DFT results

| compound | system | theory | remark | quadrupole coupling C_Q of ¹⁷O [MHz] |
|---|---|---|---|---|
| amorphous InGaZnO4 cooled from the melt at 270 K/ps | O atom (bonded to 1 Ga and 2 Zn at 1.80 to 1.97 Å), quenched sample no. 3, free of defects | r2SCAN with semicore states | such values missed their lab check; a learned potential made the glass | 4.01 |